DFT results

palladium gold gallium phosphide (Pd4AuGaP) [P4/mmm] was studied in PET-OMat-S (machine-learned potential), where its B0 equals 151 GPa.
europium cobalt phosphide (EuCo2P2) [I4/mmm] was studied in DFT (PBEsol), where its volume per atom equals 14.0 Å³ per atom.
Within HSEsol, rhodium arsenide (RhAs2) [P21/c] is found to have a computed min. direct gap of 0.767 eV. In experiments on it, the optical gap is 1.15 eV (300 K, direct).
Within TM, Ca2MgZnGa4Al2 [C222] is found to have an E_f of -0.36 eV per atom.
Within r2SCAN+D3(BJ), 1T-HfS2 [P-3m1] (+1% uniaxial strain along [1-100]) is found to have a volume per atom of 22.3 Å³ per atom.
TiMoGe2Si2 [Amm2] (ε_[001] = -1%, uniaxial) was studied in hybrid DFT (HSE06), where its DOS within ~0.2 eV of EF equals 0.330 states/eV per atom, its total energy per atom referenced to zero strain equals 1.587 meV per atom and its uniaxial stress (tension positive) equals -3.563 GPa.
Within DFT (r2SCAN), Cd2HgBe2S5 [R3m] is found to have an electron band mass of 0.22 m_e.
ordered ZnGe0.5Si0.5Sb0.5P1.5 [P1] was studied in rev-vdW-DF2, where its directionally averaged hole effective mass (harmonic mean) equals 0.193 m_e.